Calculated properties

formula & space group & functional & result \\
\hline
ordered ZrGe$_{0.5}$Sn$_{0.5}$ & No. 156 & DFT-PBE & density ρ 6.443 g/cm^3; mean nearest-neighbor separation 2.844 Å; unit-cell parameter a 3.487 Å; c-axis length 18.29 Å; mean bond length between the Zr site and its 4 nearest neighbours 2.933 Å \\
BiIn$_{3}$PAs$_{3}$ & No. 38 & DFT-PBE & density ρ 5.419 g/cm^3; mean nearest-neighbor separation 2.691 Å; unit-cell parameter a 4.417 Å; b 8.961 Å; c-axis length 12.53 Å; mean bond length between the Bi site and its 4 nearest neighbours 2.845 Å \\
Mo$_{6}$GaAs & No. 200 & DFT-PBE & density ρ 9.802 g/cm^3; mean nearest-neighbor separation 2.553 Å; unit-cell parameter a 4.960 Å; mean bond length between the Ga site and its 12 nearest neighbours 2.773 Å \\
ordered AlIn$_{0.5}$Ga$_{0.5}$O$_{3}$ & No. 187 & DFT-PBEsol & density ρ 5.116 g/cm^3; mean nearest-neighbor separation 1.973 Å; unit-cell parameter a 3.245 Å; c-axis length 11.90 Å; mean bond length between the Al site and its 6 nearest neighbours 2.068 Å \\